{"formula": "rubidium iron fluoride (RbFeF6)", "sg": "R-3, rhombohedral", "xc": "DFT (PBEsol)", "elastic constant C13 [GPa]": 6.55, "elastic constant C33 [GPa]": 37.14, "elastic constant C44 [GPa]": 4.79, "Poisson's ratio (Hill average)": 0.292, "longitudinal speed of sound in a polycrystal [km/s]": 2.768, "transverse speed of sound in a polycrystal [km/s]": 1.499}